DFT results

formula	case	theory	remark	log10 of the uptake rate on Mo(110) over that on SiO2 (250 °C)	log10 of the uptake rate on Mo(110) over that on SiO2 (400 °C)	log10 of the uptake rate on Mo(110) over that on SiO2 (550 °C)
clean Mo(110) vs. amorphous SiO2 with 4.1 OH/nm²	initial uptake of MoOCl4 after the inhibitor aniline (100 Pa; a layer with a one-molecule gap in each cell wherever it stays), precursor partial pressure 10 Pa	transition-state theory on r²SCAN+rVV10 (no better than guessing on published processes)	this method missed its lab check on sticking probabilities; first steps on ideal surfaces, not a film's selectivity; one patch of a glass that a learned potential made; the slab has a lower form; this approach missed its lab check on selectivity; uptake on Mo(110) may be too high	1.2	1.8	2.3